formula; symmetry; theory; average volume per atom [Å³/atom]
SrGeRuO5; No. 15; r²SCAN; 12.8